{"formula": "C2H7I3N2O2", "sg": "P21/c", "xc": "r²SCAN+rVV10", "mean Bader charge on carbon atoms [e]": 1.52, "mean Bader charge on hydrogen atoms [e]": 0.39, "mean Bader charge on oxygen atoms [e]": -1.24, "mean Bader charge on nitrogen atoms [e]": -1.27, "mean Bader charge on iodine atoms [e]": -0.25}
{"formula": "RuCoMn₂", "sg": "Imm2, no. 44", "xc": "r²SCAN", "mean Bader basin volume V_Bader of Mn [Å3]": 11.2, "mean Bader basin volume V_Bader of Co [Å3]": 12.4, "mean Bader basin volume V_Bader of Ru [Å3]": 17.2}
{"formula": "Rh₃PdNa₃O₈", "sg": "R3̄m, no. 166", "xc": "r²SCAN", "ab-plane hole mass [m_0]": 7.0, "mh* along c [m_0]": 8.6}
{"formula": "A-site-ordered perovskite Fe₄Cu₃EuO₁₂", "xc": "r²SCAN+U", "energy separation to the next valence band of the same spin [eV]": 0.00}
{"formula": "La2RhPd", "sg": "Amm2", "xc": "r²SCAN", "density of states at the Fermi level [per eV per atom]": 0.58}
{"formula": "Mg3Ag3Au2", "sg": "Pmmm", "xc": "r²SCAN", "density of states at the Fermi level [per eV per atom]": 0.27}
{"formula": "NiB2O4", "sg": "C2/c", "xc": "r²SCAN+U", "bulk modulus [GPa]": 211}
{"formula": "Zn₅Pd₆Ti", "sg": "P2/m, no. 10", "xc": "r²SCAN", "heat of formation [eV atom⁻¹]": -0.6}
{"formula": "KP₁₅", "sg": "P1̄, no. 2", "xc": "r²SCAN+rVV10", "volume per atom [Å^3/atom]": 23}
{"formula": "Ga₅PtTi₆", "sg": "Immm, no. 71", "xc": "r²SCAN", "partial DOS of Ti 3d states at EF per eV and Ti atom": 0.94, "partial DOS of Pt 5d states at EF per eV and Pt atom": 0.38, "partial DOS of Ga 4s states at EF per eV and Ga atom": 0.020, "partial DOS of Ga 4p states at EF per eV and Ga atom": 0.17}
{"formula": "Rb₄N₂Cl₃", "sg": "C2/c, no. 15", "xc": "r²SCAN+rVV10", "theoretical smallest valence-to-conduction band separation at the same k-point [eV]": 0.95}
{"formula": "La₆N₅", "sg": "C2/m, no. 12", "xc": "r²SCAN", "mean Bader basin volume V_Bader of La [Å3]": 22.7, "mean Bader basin volume V_Bader of N [Å3]": 16.8}
{"formula": "Al₁₅Ga₄AuLa₅", "sg": "I4mm, no. 107", "xc": "r²SCAN", "lanthanum 5d occupation number per atom": 2.2, "EF-referenced center of mass of the occupied La 5d partial DOS [eV]": -2.48, "lanthanum 4f occupation number per atom": 0.2, "EF-referenced center of mass of the occupied La 4f partial DOS [eV]": -1.45, "gold 5d occupation number per atom": 9.5, "EF-referenced center of mass of the occupied Au 5d partial DOS [eV]": -5.92}
{"formula": "Am4Zr3TiO14", "sg": "R-3m", "xc": "HSE06", "theoretical Eg [eV]": 3.0}
{"formula": "VIn₂MnCl₆", "sg": "P1̄, no. 2", "xc": "r²SCAN+U", "saturation magnetisation μ_0M_s [T]": 0.38}
{"formula": "Nb₂TiUO₁₀", "sg": "Fddd, no. 70", "xc": "r²SCAN", "electric field gradient Vzz at Nb [×10²¹ V/m²]": 13.1, "Nb quadrupolar asymmetry parameter ηQ": 0.77, "magnitude of CQ(Nb) [MHz]": 101, "frequency of the uppermost Nb NQR line [MHz]": 16.1}
{"formula": "Ga₂Ag₂Y", "sg": "P4/nmm, no. 129", "xc": "r²SCAN", "imaginary part of the interband dielectric function at 3 eV": 11, "imaginary part of the interband dielectric function at 5 eV": 5.9}
{"formula": "CmCd₃P₃", "sg": "P6₃/mmc, no. 194", "xc": "HSE06", "theoretical smallest valence-to-conduction band separation at the same k-point [eV]": 1.17, "bandgap calculated with spin–orbit coupling (SOC) [eV]": 1.13}
{"formula": "Rb7Au3O2", "sg": "I4/mmm", "xc": "r²SCAN", "energy above the ground-state hull [meV atom⁻¹]": 19, "energy of cohesion [eV atom⁻¹]": 2.44, "crystal density [g/cm3]": 4.77, "formation energy per atom including spin-orbit coupling [eV atom⁻¹]": -0.646}
{"formula": "AcPb₂KCl₈", "sg": "Pmmm, no. 47", "xc": "r²SCAN+rVV10 shifted to the HSE06 gap", "direct absorption onset at α = 1 μm⁻¹ [eV]": 4.94, "theoretical absorption onset relative to the band gap [eV]": 0.58, "direct absorption onset at α = 10 μm⁻¹ [eV]": 5.55, "direct optical absorption coefficient α at λ = 589 nm [per μm]": 0.00, "photovoltaic efficiency limit of a 0.5 μm film from direct optical transitions [%]": 0.0}
{"formula": "SrMg4Pd2", "sg": "P42/mnm", "xc": "r²SCAN", "imaginary part of the interband dielectric function at 0.5 eV": 50, "imaginary part of the interband dielectric function at 0.75 eV": 47, "imaginary part of the interband dielectric function at 1 eV": 30, "imaginary part of the interband dielectric function at 1.25 eV": 27, "imaginary part of the interband dielectric function at 1.5 eV": 19, "imaginary part of the interband dielectric function at 2 eV": 9.9}
{"formula": "Bi₂SrO₄", "sg": "R3̄m, no. 166", "xc": "r²SCAN+rVV10", "ab-plane hole mass [m_0]": 1.2, "mh* along c [m_0]": 49}
{"formula": "PdKHCl₆", "sg": "P1̄, no. 2", "xc": "r²SCAN+rVV10", "mean Bader charge on potassium atoms [e]": 0.89, "mean Bader charge on palladium atoms [e]": 1.03, "mean Bader charge on hydrogen atoms [e]": 0.43, "mean Bader charge on chlorine atoms [e]": -0.39}
{"formula": "As₂Te₃O₁₁", "sg": "P1̄, no. 2", "xc": "r²SCAN+rVV10 shifted to the HSE06 gap", "RI at 589 nm (vibration direction 51° from b)": 1.90, "RI at 589 nm (39° from the c axis)": 2.12, "refractive index n at 21° from [100] (λ = 589 nm)": 2.13}